## cubic MgInF$_{6}$ (Fm-3m)
r²SCAN results
spin wave stiffness: 542 meV Å²
exchange stiffness: 1.7 pJ/m